- BaCaHf2O6 (#225): PBEsol softest optical mode frequency at q = 0 (negative if unstable) -185.6 1/cm
- Pb2ZrTiO6 (#160): rSCAN (remark: doubtful: it includes the strain energy of another functional's geometry) E_f -2.69 eV per atom
- MgLa2Ge2 (#127), uniaxial strain ε = -3% along [110]: PET-OMat-S (machine-learned potential) mean atomic volume 25.7 Å3/atom
- IrAg3 (#58): PBE E_f 0.29 eV per atom
- RbBSe3 (#14), (100) biaxial strain, ε = +0.8%: r2SCAN electron effective mass 1.04 m_0
- NiW2 (Fm-3m): MACE-MPA-0 (machine-learned potential) (remark: doubtful: the cell is unstable against strain in DFT) second-order elastic constant C11 242.9 GPa, second-order elastic constant C12 233.9 GPa, second-order elastic constant C44 -49.30 GPa
- ScTaO4 (I-4m2): PBEsol static relative permittivity 30.6
- GeBeSeTe (#187): SCAN average DOS within approximately ±0.2 eV of the Fermi level 0.175 states/eV per atom